Simulation summary

1. amorphous HfO2 film surface with an areal OH density of 6.7/nm², tetrakis(dimethylamido)hafnium adsorbed on a full inhibitor layer of pyrrole (bound by pyrrole + OH* → C4H4N* + H2O; 3.3 per nm²), in-plane cell area 1.19 nm²: r²SCAN+rVV10 (remark: one patch of a glass that a learned potential made) d_min(H_molecule–C_inhibitor) 2.44 Å, precursor Hf height above the top non-hydrogen atom of the undisturbed layer 0.8 Å, net Bader charge on the adsorbed molecule 0.00 e